{"compound": "O vacancy with added H near the interface of amorphous Al2O3 on β-Ga2O3(-201)", "system": "a-Al2O3 side of interface 1, d = 1.1 Å", "method": "HSE06", "remark": "one site in one model; the passivant doesn't stay bonded at the defect; a nearby site is lower; a lower state of another sort isn't counted; this method missed its lab check", "(+3/+1) charge-state transition level above the valence-band edge of β-Ga2O3 [eV]": 2.68}